DFT results

half-Heusler ThNiSn(110)/TiO$_{2}$(110) [P4$_{2}$/mnm] heterointerface
functional: r²SCAN+rVV10 with HSE06 band edges
VBO (ThNiSn − TiO$_{2}$): 2.92 eV
CBO (ThNiSn − TiO$_{2}$): -0.219 eV

cubic CsPbBr$_{3}$(100)/cubic Ge(100) heterointerface
functional: r²SCAN+rVV10 with HSE06 band edges
VBO (CsPbBr$_{3}$ − Ge): -0.572 eV
CBO (CsPbBr$_{3}$ − Ge): -0.221 eV

cubic BaSe(100)/rhombohedral Ba$_{2}$PCl(10-14) heterointerface
functional: r²SCAN+rVV10 with HSE06 band edges
VBO (BaSe − Ba$_{2}$PCl): -0.792 eV
CBO (BaSe − Ba$_{2}$PCl): 0.0599 eV

orthorhombic MoO$_{3}$(100)/orthorhombic Sb$_{2}$S$_{3}$(100) heterointerface
functional: r²SCAN+rVV10 with HSE06 band edges
VBO (MoO$_{3}$ − Sb$_{2}$S$_{3}$): -2.62 eV
CBO (MoO$_{3}$ − Sb$_{2}$S$_{3}$): -1.20 eV

cubic CaF$_{2}$(111)/tetragonal BaTiO$_{3}$(100) heterointerface
functional: r²SCAN+rVV10 with HSE06 band edges
VBO (CaF$_{2}$ − BaTiO$_{3}$): -2.77 eV
CBO (CaF$_{2}$ − BaTiO$_{3}$): 3.44 eV

rhombohedral AlF$_{3}$(11-20)/tetragonal BaTiO$_{3}$(110) heterointerface
functional: r²SCAN+rVV10 with HSE06 band edges
VBO (AlF$_{3}$ − BaTiO$_{3}$): -3.68 eV
CBO (AlF$_{3}$ − BaTiO$_{3}$): 3.78 eV

cubic K$_{2}$PdCl$_{6}$(110)/tetragonal SnO$_{2}$(110) heterointerface
functional: r²SCAN+rVV10 with HSE06 band edges
VBO (K$_{2}$PdCl$_{6}$ − SnO$_{2}$): 0.972 eV
CBO (K$_{2}$PdCl$_{6}$ − SnO$_{2}$): 0.257 eV

Cmc21 Cs2Se3(110) on P-1 HfZrO4(101) [baddeleyite (-101)], fit 2
functional: r²SCAN+rVV10 with HSE06 band edges
VBO (Cs$_{2}$Se$_{3}$ − HfZrO$_{4}$): 2.73 eV
CBO (Cs$_{2}$Se$_{3}$ − HfZrO$_{4}$): -0.998 eV

normal spinel MgIn$_{2}$S$_{4}$(100)/tetragonal K$_{2}$HgO$_{2}$(001) heterointerface
functional: r²SCAN+rVV10 with HSE06 band edges
VBO (MgIn$_{2}$S$_{4}$ − K$_{2}$HgO$_{2}$): -1.91 eV
CBO (MgIn$_{2}$S$_{4}$ − K$_{2}$HgO$_{2}$): -2.47 eV

chalcopyrite CuAlTe$_{2}$(110)/orthorhombic LaLuO$_{3}$(100) heterointerface, lattice match 2
functional: r²SCAN+rVV10 with HSE06 band edges
VBO (CuAlTe$_{2}$ − LaLuO$_{3}$): 2.77 eV
CBO (CuAlTe$_{2}$ − LaLuO$_{3}$): -1.67 eV

tetragonal AlGaAs$_{2}$(100) [zincblende (110)]/cubic CrN(100) heterointerface
functional: r²SCAN+rVV10 with HSE06 band edges
VBO (AlGaAs$_{2}$ − CrN): 0.594 eV
CBO (AlGaAs$_{2}$ − CrN): 0.725 eV

rhombohedral RbErO$_{2}$(0001)/cubic InP(100) heterointerface, lattice match 2
functional: r²SCAN+rVV10 with HSE06 band edges
remark: 4f levels left out
VBO (RbErO$_{2}$ − InP): 0.774 eV
CBO (RbErO$_{2}$ − InP): 4.48 eV

Pmn21 AgCu2PS4(110) on P-3m1 La2O3(0001)
functional: r²SCAN+rVV10 with HSE06 band edges
VBO (AgCu$_{2}$PS$_{4}$ − La$_{2}$O$_{3}$): 1.18 eV
CBO (AgCu$_{2}$PS$_{4}$ − La$_{2}$O$_{3}$): -1.60 eV

body-centered cubic Ag$_{3}$PO$_{4}$(110)/hexagonal Ba$_{4}$Ta$_{2}$O$_{9}$(10-10) heterointerface
functional: r²SCAN+rVV10 with HSE06 band edges
VBO (Ag$_{3}$PO$_{4}$ − Ba$_{4}$Ta$_{2}$O$_{9}$): 0.00677 eV
CBO (Ag$_{3}$PO$_{4}$ − Ba$_{4}$Ta$_{2}$O$_{9}$): -3.82 eV

hexagonal AlN(11-20)/tetragonal Ga$_{2}$AsP(100) [zincblende (110)] heterointerface
functional: r²SCAN+rVV10 with HSE06 band edges
VBO (AlN − Ga$_{2}$AsP): -2.31 eV
CBO (AlN − Ga$_{2}$AsP): 1.58 eV

P4/nmm TmOI(001) on P-3m1 CaCd2P2(0001)
functional: r²SCAN+rVV10 with HSE06 band edges
remark: 4f levels left out
VBO (TmOI − CaCd$_{2}$P$_{2}$): -2.51 eV
CBO (TmOI − CaCd$_{2}$P$_{2}$): -0.111 eV

rhombohedral CdCl$_{2}$(0001)/orthorhombic GeSe(100) heterointerface
functional: r²SCAN+rVV10 with HSE06 band edges
VBO (CdCl$_{2}$ − GeSe): -3.89 eV
CBO (CdCl$_{2}$ − GeSe): -0.357 eV

monoclinic MgV$_{2}$O$_{6}$(001)/cubic Si(111) heterointerface, lattice match 3
functional: r²SCAN+rVV10 with HSE06 band edges
VBO (MgV$_{2}$O$_{6}$ − Si): -2.68 eV
CBO (MgV$_{2}$O$_{6}$ − Si): 0.188 eV

tetragonal LaOF(100)/monoclinic In$_{6}$S$_{7}$(100) heterointerface, lattice match 2
functional: r²SCAN+rVV10 with HSE06 band edges
VBO (LaOF − In$_{6}$S$_{7}$): -2.34 eV
CBO (LaOF − In$_{6}$S$_{7}$): 3.35 eV

tetragonal La$_{2}$O$_{2}$Te(103)/cubic RbH(110) heterointerface
functional: r²SCAN+rVV10 with HSE06 band edges
VBO (La$_{2}$O$_{2}$Te − RbH): 1.45 eV
CBO (La$_{2}$O$_{2}$Te − RbH): 0.166 eV

orthorhombic LaInO$_{3}$(110)/hexagonal ZnO(11-20) heterointerface
functional: r²SCAN+rVV10 with HSE06 band edges
VBO (LaInO$_{3}$ − ZnO): -0.264 eV
CBO (LaInO$_{3}$ − ZnO): 1.56 eV

tetragonal FeF$_{2}$(101)/trigonal Te(10-10) heterointerface
functional: r²SCAN+rVV10 with HSE06 band edges
VBO (FeF$_{2}$ − Te): -1.01 eV
CBO (FeF$_{2}$ − Te): 2.28 eV

rhombohedral RbSmO$_{2}$(10-14)/tetragonal CuInSe$_{2}$(101) heterointerface
functional: r²SCAN+rVV10 with HSE06 band edges
remark: 4f levels left out
VBO (RbSmO$_{2}$ − CuInSe$_{2}$): -1.14 eV
CBO (RbSmO$_{2}$ − CuInSe$_{2}$): 3.00 eV

rhombohedral RbNdSe$_{2}$(0001)/chalcopyrite CuBS$_{2}$(103) heterointerface
functional: r²SCAN+rVV10 with HSE06 band edges
remark: 4f levels left out
VBO (RbNdSe$_{2}$ − CuBS$_{2}$): 2.10 eV
CBO (RbNdSe$_{2}$ − CuBS$_{2}$): 1.87 eV

tetragonal CaMoO$_{4}$(001)/tetragonal AgYTe$_{2}$(001) heterointerface
functional: r²SCAN+rVV10 with HSE06 band edges
VBO (CaMoO$_{4}$ − AgYTe$_{2}$): -4.29 eV
CBO (CaMoO$_{4}$ − AgYTe$_{2}$): -0.911 eV

F-43m InAs(110) on I-42d CuAlS2(110)
functional: r²SCAN+rVV10 with HSE06 band edges
VBO (InAs − CuAlS$_{2}$): 0.599 eV
CBO (InAs − CuAlS$_{2}$): -2.25 eV

P-4m2 InGaSb2(100) [zincblende (110)] on Pnma GeS(001)
functional: r²SCAN+rVV10 with HSE06 band edges
VBO (InGaSb$_{2}$ − GeS): 0.648 eV
CBO (InGaSb$_{2}$ − GeS): -0.928 eV

Cmcm CsCuO(100) on Pbca HfO2(010), fit 2
functional: r²SCAN+rVV10 with HSE06 band edges
VBO (CsCuO − HfO$_{2}$): 2.98 eV
CBO (CsCuO − HfO$_{2}$): -0.844 eV

pyrochlore-type La$_{2}$Zr$_{2}$O$_{7}$(110)/double perovskite Ca$_{3}$WO$_{6}$(010) heterointerface
functional: r²SCAN+rVV10 with HSE06 band edges
VBO (La$_{2}$Zr$_{2}$O$_{7}$ − Ca$_{3}$WO$_{6}$): 0.464 eV
CBO (La$_{2}$Zr$_{2}$O$_{7}$ − Ca$_{3}$WO$_{6}$): 1.39 eV

cubic BeS(111)B/hexagonal InGaO$_{3}$(0001) heterointerface
functional: r²SCAN+rVV10 with HSE06 band edges
VBO (BeS − InGaO$_{3}$): 1.47 eV
CBO (BeS − InGaO$_{3}$): 2.25 eV

monoclinic V$_{2}$Se$_{9}$(110)/tetragonal InGaAs$_{2}$(001) [zincblende (100)] heterointerface
functional: r²SCAN+rVV10 with HSE06 band edges
VBO (V$_{2}$Se$_{9}$ − InGaAs$_{2}$): -0.402 eV
CBO (V$_{2}$Se$_{9}$ − InGaAs$_{2}$): 0.573 eV

orthorhombic InSbS$_{3}$(001)/cubic CdTe(111)B heterointerface
functional: r²SCAN+rVV10 with HSE06 band edges
VBO (InSbS$_{3}$ − CdTe): -1.38 eV
CBO (InSbS$_{3}$ − CdTe): -0.519 eV